According to DFT-HSE06, As$_{3}$Pd$_{4}$Sr$_{2}$ (I-4m2, no. 119) has a density of states N(E) averaged over approximately E$_{F}$ ± 0.2 eV of 0.251 states/eV per atom.
According to MVS, IrCo2RuSi4 (Pmmm) has a density of states N(E) averaged over approximately E$_{F}$ ± 0.2 eV of 0.477 states/eV per atom.
According to WC, Sb$_{2}$Zn$_{3}$ (P-3m1, no. 164) has a density of states N(E) averaged over approximately E$_{F}$ ± 0.2 eV of 0.317 states/eV per atom.
At the DFT-PBEsol level, CoTa (Pm-3m, no. 221) (remark: not the ground state; doubtful) shows a density of states N(E) averaged over approximately E$_{F}$ ± 0.2 eV of 1.234 states/eV per atom.
According to DFT-r2SCAN, Ni$_{3}$Sn (Fm-3m, no. 225) (at 16 gigapascals) has a density of states N(E) averaged over approximately E$_{F}$ ± 0.2 eV of 0.606 states/eV per atom and a mean carrier speed at the Fermi energy of 5.286 10⁵ m/s.
At the r2SCAN+D3(BJ) level, Mo2ReS4Se2 (P3m1, trigonal) shows a density of states N(E) averaged over approximately E$_{F}$ ± 0.2 eV of 0.296 states/eV per atom.
According to AM05, W5P4 (I4/m) has a density of states N(E) averaged over approximately E$_{F}$ ± 0.2 eV of 0.336 states/eV per atom.
According to DFT-HSE06, Hf4Ru5Zn (P4/mmm) has a density of states N(E) averaged over approximately E$_{F}$ ± 0.2 eV of 0.269 states/eV per atom.
According to DFT-PBEsol, Mo$_{2}$Ti$_{5}$ (I4/mmm, no. 139) has a density of states N(E) averaged over approximately E$_{F}$ ± 0.2 eV of 1.673 states/eV per atom.
According to WC, Ti3Pb (Cmcm) has a density of states N(E) averaged over approximately E$_{F}$ ± 0.2 eV of 1.067 states/eV per atom.
At the AM05 level, Ni$_{3}$Pb$_{4}$Pt$_{2}$ (P3m1, no. 156) shows a density of states N(E) averaged over approximately E$_{F}$ ± 0.2 eV of 0.548 states/eV per atom.
According to SG4, CoHf$_{3}$Sb$_{2}$Zr$_{3}$ (P-62m, no. 189) has a density of states N(E) averaged over approximately E$_{F}$ ± 0.2 eV of 0.754 states/eV per atom, a Hill shear modulus of 79.03 GPa, a Hill-averaged Young's modulus of 197.6 GPa, an elastic tensor component C$_{11}$ of 233.6 GPa, an elastic tensor component C$_{12}$ of 91.81 GPa and an elastic tensor component C$_{13}$ of 83.13 GPa.
According to DFT-r2SCAN, Cd$_{3}$Sn$_{2}$Te$_{5}$ (R-3m, no. 166) has a density of states N(E) averaged over approximately E$_{F}$ ± 0.2 eV of 0.190 states/eV per atom.
According to DFT-r2SCAN, CaZr2Pt3 (P4/mmm) has a density of states N(E) averaged over approximately E$_{F}$ ± 0.2 eV of 0.647 states/eV per atom.
According to SOGGA, C$_{3}$NZr$_{6}$ (C2, no. 5) has a density of states N(E) averaged over approximately E$_{F}$ ± 0.2 eV of 0.477 states/eV per atom.
According to DFT-HSE06, WMoRuIr5 (Pmm2) has a density of states N(E) averaged over approximately E$_{F}$ ± 0.2 eV of 0.381 states/eV per atom.
According to DFT (LDA), Ni$_{2}$Si (Fm-3m, no. 225) has a density of states N(E) averaged over approximately E$_{F}$ ± 0.2 eV of 0.691 states/eV per atom and a mean carrier speed at the Fermi energy of 4.465 10⁵ m/s.
At the DFT-PBEsol level, FeGePrSi (Amm2, no. 38) (-3% strain applied along the [001] axis) shows a density of states N(E) averaged over approximately E$_{F}$ ± 0.2 eV of 1.737 states/eV per atom, a spin polarization around the Fermi energy of 70.23 %, a highest spin moment of any atom of 1.956 μ_B, an E$_{strain}$ of 7.702 meV atom⁻¹ and a σ (uniaxial, tension positive) of -4.978 GPa.
At the DFT-PBEsol level, Au$_{2}$Bi$_{2}$In (P2$_{1}$/m, no. 11) (+0.8% equibiaxial strain in (100)) (remark: doubtful) shows a density of states N(E) averaged over approximately E$_{F}$ ± 0.2 eV of 0.365 states/eV per atom.
According to HSE12, RhPt6Ag3 (P3m1) has a density of states N(E) averaged over approximately E$_{F}$ ± 0.2 eV of 0.423 states/eV per atom, a spin polarization around the Fermi energy of -27.53 % and a highest spin moment of any atom of 1.690 μ_B.
At the DFT-r2SCAN level, Nb4AlSn (I422) shows a density of states N(E) averaged over approximately E$_{F}$ ± 0.2 eV of 0.841 states/eV per atom, a Hill shear modulus of 65.51 GPa, a Hill-averaged Young's modulus of 172.8 GPa, an elastic tensor component C$_{11}$ of 238.7 GPa, an elastic tensor component C$_{12}$ of 134.3 GPa and an elastic tensor component C$_{13}$ of 110.3 GPa.
At the TM level, Pt3Ag5 (Cmmm) (+2.25% shear strain between [100] and [010]) shows a density of states N(E) averaged over approximately E$_{F}$ ± 0.2 eV of 0.458 states/eV per atom.
According to DFT-PBEsol, TiNi4In3 (I4/mmm) has a density of states N(E) averaged over approximately E$_{F}$ ± 0.2 eV of 0.436 states/eV per atom.
According to DFT-r2SCAN, Ta4N5 (I4/m) has a density of states N(E) averaged over approximately E$_{F}$ ± 0.2 eV of 0.163 states/eV per atom.